Computed values

When Ta2NbRu (space group Fm-3m) is calculated with rMS-RPBEl, the atomic volume is 16.5 A^3/atom. We ran PET-MAD-S 1.6 (machine-learned potential) on Si (space group Ia-3) (+0.5% biaxial strain in the (111) plane) and found that its energy difference ΔE with respect to the unstrained lattice is 0.605 meV atom⁻¹ and its average of the two in-plane principal stresses (tension taken as positive) is 0.990 GPa. When AlCuNiHf (space group #216) is calculated with r2SCAN, the atomic volume is 14.2 A^3/atom. We ran PET-OMat-S (machine-learned potential) on SnCuAg2 (space group #44) and found that its bulk modulus is 81 GPa. We ran GW (G0W0@r2SCAN) on Ta2PbO6 (space group #12) and found that its computed bandgap energy is 4.75 eV. We ran r2SCAN+SOC on SnS2 (space group #4) and found that its formation enthalpy is -0.35 eV per atom. When SnS2 (berndtite, P-3m1) is measured, the formation enthalpy is -40 kcal/mol. When ordered MnS0.25Te0.75 (space group #160) is calculated with PET-OMat-S (machine-learned potential) (remark: not the ground state; without LO-TO splitting), the top zone-centre optical mode is 273 cm^-1. When ordered Hf0.5Zr0.5Li (space group #99) (fixed HfZrAg2 cell) is calculated with HSE06 (remark: without LO-TO splitting), the top zone-centre optical mode is 408 cm^-1. When ordered In0.2Ga0.6Al0.2P (space group #160) is calculated with HISS+SOC, the computed bandgap energy is 2.13 eV. When RhTlF6 (space group #148) is calculated with N12 (remark: doubtful), the electron effective mass m* is 3.46 m_e. We ran HISS on Mg8SeSTe6 (space group Pm) and found that its computed bandgap energy is 3.70 eV. When Cd2Ag2Sr3P4 (space group #164) is calculated with PET-OMat-S (machine-learned potential), the bulk modulus is 55 GPa.